DFT results

At the DFT-r2SCAN level, K3 P2 Sb1 Sr3 (P-62m, #189) (remark: doubtful) shows a m_h* (harmonic average over directions) of 0.978 m_0.

At the DFT (LDA) level, S5 Te1 Ti2 W1 (P3m1, #156) shows a D(E) averaged from about 0.2 eV below to about 0.2 eV above E_F of 0.714 states/eV per atom, an electron spin polarization in an energy window around E_F of 6.13 % and a largest local magnetic moment (spin contribution) of 0.092 μB.

At the PET-MAD-S 1.6+D3(BJ) (machine-learned potential) level, BClBrI (P21/m) shows a formation energy of -0.77 eV per atom.

According to SevenNet-0 (machine-learned potential), Ag1 Cd1 Cu1 Se4 Si1 (I-4, #82) has a lowest zone-centre optic mode frequency (negative when imaginary) of 35.75 cm^-1.

At the PET-OMat-S (machine-learned potential) level, CsYIn2I6 (R3) shows a shear modulus (VRH average) of 2.00 GPa, a Hill Young's modulus E_H of 5.59 GPa, a single-crystal elastic constant C11 of 11.33 GPa, a single-crystal elastic constant C12 of 9.20 GPa, a single-crystal elastic constant C13 of 7.03 GPa and a single-crystal elastic constant C33 of 11.27 GPa.

At the DFT-r2SCAN level, Z-phase NbCrN (+1.5% [100]/[001] shear strain) shows a theoretical E_g of 0.00 eV.

At the mBEEF level, LiSnP (R-3m) shows a D(E) averaged from about 0.2 eV below to about 0.2 eV above E_F of 0.072 states/eV per atom.

At the PET-OMat-S+D3(BJ) (machine-learned potential) level, Cd1 Mg7 O8 (R-3m, #166) shows an orientation-averaged phonon thermal conductivity at 300 K of 14.13 W/(m K), a κ_L perpendicular to c at 300 K of 18.04 W/(m K), a c-axis lattice thermal conductivity at 300 K of 6.318 W/(m K) and an average lattice thermal conductivity of the isotopically pure crystal at 300 K of 15.08 W/(m K).

At the MACE-MPA-0 (machine-learned potential) level, Al1 Ca1 Sr2 (P4mm, #99) shows a lowest zone-centre optic mode frequency (negative when imaginary) of 61.19 cm^-1.

According to r2SCAN+D3(BJ), Br1 Cl3 I8 (P1, #1) has a lowest zone-centre optic mode frequency (negative when imaginary) of 12.95 cm^-1.

According to TASK, CaInGaTe4 (I-4) has a theoretical lowest direct bandgap of 1.618 eV.

According to DFT-PBEsol, In5GaAs6 (P31m) has a formation energy of -0.20 eV per atom.

At the DFT-PBEsol level, C1 N2 Nb2 Ta1 (Amm2, #38) shows a lowest zone-centre optic mode frequency (negative when imaginary) of 185.7 cm^-1, a λ_e-ph of 0.286 and an electron MFP at 300 K of 6.792 nm.

According to SOGGA, rock-salt ScS (Fm-3m) (-1.5% uniaxial strain along [001]) has a lowest zone-centre optic mode frequency (negative when imaginary) of 329.3 cm^-1.

At the DFT-r2SCAN level, Ir1 La1 P1 (P6₃/mmc, #194) (remark: doubtful: the average over energy may be far from the value at the Fermi level itself, and can even change the other way) shows a D(E) averaged from about 0.2 eV below to about 0.2 eV above E_F of 0.795 states/eV per atom.

According to DFT-HSE06, AgInTe2 (I-42d) (at 2 GPa) has a volume change of -4.381 %.

According to DFT-PBEsol, ScGaAlN3 (I4mm) has a bulk modulus B_0 of 223 GPa.

At the OFR2 level, Al1 Ir1 Mo6 (Pm-3, #200) shows a mean atomic volume of 15.1 Å3/atom.

According to PBEsol+D3, Ca1 S1 Se2 Zn2 (I-4m2, #119) has a theoretical lowest direct bandgap of 1.946 eV.

According to DFT-HSE06, Mn2OsSn (F-43m) (on the lattice of Mn2FeSn) has a D(E) averaged from about 0.2 eV below to about 0.2 eV above E_F of 0.271 states/eV per atom, an electron spin polarization in an energy window around E_F of 45.11 % and a largest local magnetic moment (spin contribution) of 4.333 μB.

According to HISS, Ag6Al (C2/m) has a D(E) averaged from about 0.2 eV below to about 0.2 eV above E_F of 0.227 states/eV per atom.

According to PET-OMat-S (machine-learned potential), Li1 Pt1 V1 Zn1 (F-43m, #216) has a lowest zone-centre optic mode frequency (negative when imaginary) of 184.3 cm^-1.

At the DFT-PBEsol level, Cu1 O1 Sc1 Te1 (P4/nmm, #129) (remark: doubtful) shows an average electronic part of the relative permittivity of 12.48, an orientation-averaged phonon thermal conductivity at 300 K of 2.369 W/(m K), a κ_L perpendicular to c at 300 K of 3.073 W/(m K), a c-axis lattice thermal conductivity at 300 K of 0.961 W/(m K), an average lattice thermal conductivity of the isotopically pure crystal at 300 K of 2.376 W/(m K) and a long-wavelength index of refraction (isotropic average) of 3.532.

At the MACE-MPA-0 (machine-learned potential) level, Ag1 S1 Sc1 Se1 (Cm, #8) shows a lowest zone-centre optic mode frequency (negative when imaginary) of 58.20 cm^-1.

According to TM, Se3 Ti1 (P2₁/m, #11) (+3.6% [010]/[100] shear strain) has a D(E) averaged from about 0.2 eV below to about 0.2 eV above E_F of 0.112 states/eV per atom.

According to GFN1-xTB (tight binding), Pt4 S3 Se7 Sn1 (P3m1, #156) has a mean atomic volume of 17.9 Å3/atom.

According to DFT-PBEsol, Al1 Sb1 has an orientation-averaged phonon thermal conductivity at 300 K of 41.38 W/(m K) and an average lattice thermal conductivity of the isotopically pure crystal at 300 K of 42.30 W/(m K). Experiment gives it a thermal conductivity of 60 W/(m K) (298 K, undoped).

At the PBEsol on HSE06 bands + spin-orbit coupling level, Li4 S1 Se1 (R-3m, #166) shows an orientation-averaged electron mobility at 300 K of 122.6 cm2/V·s, a basal-plane electron mobility at 300 K of 122.5 cm2/V·s, a μ_n (∥ c, T = 300 K) of 122.8 cm2/V·s, a hole mobility at 300 K averaged over x, y and z of 29.33 cm2/V·s, a hole mobility perpendicular to the c axis at 300 K of 40.09 cm2/V·s and a hole mobility μ_h along [001] at 300 K of 7.821 cm2/V·s.

According to LAK, AgCuSb (F-43m) (-3% biaxial strain in the (001) plane) has a D(E) averaged from about 0.2 eV below to about 0.2 eV above E_F of 0.368 states/eV per atom, a Fermi-surface average of v_F of 9.044 10⁵ m/s and a mean in-plane normal stress in the tension-positive convention of -2.292 GPa.

According to SevenNet-0 (machine-learned potential), Bi1 Na1 O6 Sc2 (R3, #146) has a formation energy of -2.34 eV per atom.

At the DFT-HSE06 level, Ge1 O2 (Pna2₁, #33) shows a theoretical lowest direct bandgap of 5.778 eV. Experiment gives Ge1 O2 (rutile, P42/mnm) a band gap of 4.68 eV.

According to PET-OMat-S (machine-learned potential), Cd1 Li1 P1 Te4 (I-4, #82) has a formation energy of -0.24 eV per atom.